First-principles data

Formula	Space group	Case	Method	Remark	Result
wurtzite AlN	No. 186	B-vacancy pair (B(Al)–V(N)), charge 0, Cs symmetry, atom: the defect's B, with 3 N as neighbours	PBEsol at r2SCAN's lattice	-	single-atom (Einstein) wavenumber (stiffest axis, with all other atoms held) 701 cm-1
zinc-blende Si0.5Ge0.5	-	P-O pair (P(Ge)–O(i)), an ordered alloy, charge +1, Cs symmetry, atom: the defect's P, with 4 Si and 1 O as neighbours	r²SCAN	-	single-atom (Einstein) wavenumber (stiffest axis, with all other atoms held) 371 cm-1; single-atom (Einstein) wavenumber (middle axis, with all other atoms held) 328 cm-1; single-atom (Einstein) wavenumber (softest axis, with all other atoms held) 312 cm-1
wurtzite GaN	-	Al-B pair (Al(Ga)–B(Ga)), charge +1, Cs symmetry, atom: the defect's B, with 3 N as neighbours	r²SCAN	further local modes may be missing	single-atom (Einstein) wavenumber (stiffest axis, with all other atoms held) 799 cm-1; single-atom (Einstein) wavenumber (middle axis, with all other atoms held) 786 cm-1; single-atom (Einstein) wavenumber (softest axis, with all other atoms held) 605 cm-1
diamond cubic Si	Fd-3m	Ge on Si's site next to interstitial Li, charge +1, C3v symmetry, atom: the defect's Li, with 1 Ge and 9 Si as neighbours	HSE06 at r2SCAN's lattice	-	single-atom (Einstein) wavenumber (stiffest axis, with all other atoms held, 64-site cell, one k-point) 398 cm-1
ordered Hf0.5Zr0.5O2	No. 7	N-Si pair (N(O)–Si(Hf)), polar orthorhombic phase, Hf and Zr in alternate (001) planes, charge -1, at a 4-fold site of O, C1 symmetry, atom: the defect's Si, with 3 O, 1 N and 1 Zr as neighbours	r²SCAN	-	single-atom (Einstein) wavenumber (stiffest axis, with all other atoms held) 703 cm-1; single-atom (Einstein) wavenumber (middle axis, with all other atoms held) 632 cm-1; single-atom (Einstein) wavenumber (softest axis, with all other atoms held) 482 cm-1
zircon-type HfSiO4	-	Si-Si pair (Si(Hf)–Si(Hf)), charge +3, C1 symmetry, atom: one of the defect's two Si, with 4 O as neighbours	r²SCAN	further local modes may be missing	single-atom (Einstein) wavenumber (stiffest axis, with all other atoms held) 807 cm-1; single-atom (Einstein) wavenumber (middle axis, with all other atoms held) 624 cm-1; single-atom (Einstein) wavenumber (softest axis, with all other atoms held) 504 cm-1
diamond-cubic Ge	Fd-3m	interstitial F next to interstitial F, at the measured lattice, charge 0, C2h symmetry, atom: the other of the defect's two F, with 2 Ge and 1 F as neighbours	r²SCAN	the cell may be too small	single-atom (Einstein) wavenumber (stiffest axis, with all other atoms held) 337 cm-1; single-atom (Einstein) wavenumber (middle axis, with all other atoms held) 331 cm-1; single-atom (Einstein) wavenumber (softest axis, with all other atoms held) 121 cm-1
zinc-blende GaAs	No. 216	B-Zn pair (B(Ga)–Zn(Ga)), charge -1, Cs symmetry, atom: the defect's B, with 4 As as neighbours	r²SCAN	-	single-atom (Einstein) wavenumber (stiffest axis, with all other atoms held) 495 cm-1; single-atom (Einstein) wavenumber (middle axis, with all other atoms held) 471 cm-1; single-atom (Einstein) wavenumber (softest axis, with all other atoms held) 463 cm-1
rutile GeO2	No. 136	Si-H pair (Si(Ge)–H(i)), charge +1, Cs symmetry, atom: the defect's Si, with 6 O as neighbours	r²SCAN	-	single-atom (Einstein) wavenumber (stiffest axis, with all other atoms held) 568 cm-1; single-atom (Einstein) wavenumber (middle axis, with all other atoms held) 496 cm-1; single-atom (Einstein) wavenumber (softest axis, with all other atoms held) 488 cm-1
monoclinic Ga2O3	-	substitutional P impurity at the O site (P(O)), charge +1, at a 3-fold site of O, Cs symmetry, atom: the defect's P, with 1 O and 3 Ga as neighbours	HSE06 at r2SCAN's lattice	-	single-atom (Einstein) wavenumber (stiffest axis, with all other atoms held) 484 cm-1
diamond (C)	-	S-S pair (S(C)–S(C)), charge -1, Cs symmetry, atom: the defect's S, with 6 C and 1 S as neighbours	RPBE at r2SCAN's lattice	-	single-atom (Einstein) wavenumber (stiffest axis, with all other atoms held) 773 cm-1
4H-SiC	P63mc	F on C's site next to Sc on Si's site, 4H polytype, charge -1, C1 symmetry, atom: the defect's F, with 1 Si and 1 Sc as neighbours	PBEsol at r2SCAN's lattice	-	single-atom (Einstein) wavenumber (stiffest axis, with all other atoms held) 672 cm-1
hexagonal La2O3	-	Si-Y pair (Si(La)–Y(La)), charge +1, C1 but nearly Cs symmetry, atom: the defect's Si, with 4 O as neighbours	r²SCAN	-	single-atom (Einstein) wavenumber (stiffest axis, with all other atoms held) 656 cm-1; single-atom (Einstein) wavenumber (middle axis, with all other atoms held) 629 cm-1; single-atom (Einstein) wavenumber (softest axis, with all other atoms held) 579 cm-1
zinc-blende AlAs	-	Be-O pair (Be(Al)–O(As)), charge 0, C3v symmetry, atom: the defect's O, with 3 Al as neighbours	r²SCAN	-	single-atom (Einstein) wavenumber (stiffest axis, with all other atoms held) 421 cm-1; single-atom (Einstein) wavenumber (middle axis, with all other atoms held) 421 cm-1; single-atom (Einstein) wavenumber (softest axis, with all other atoms held) 314 cm-1